DFT results

When a W$_5$Mo$_7$(100) slab (C2/m, No. 12) (t$_{film}$ = 6.7 Å) is calculated with r2SCAN+SOC, the WF is 4.86 eV.

When neutral $\mathrm{Pd_{Pt}}$ in MgZrPtPd (F$\bar{4}$3m, No. 216) (simulation box of 32 atoms) is calculated with r2SCAN, the average outward relaxation of the first-neighbor shell around the defect is 0.009 Å and the maximum host-atom displacement Δr$_{max}$ is 0.020 Å.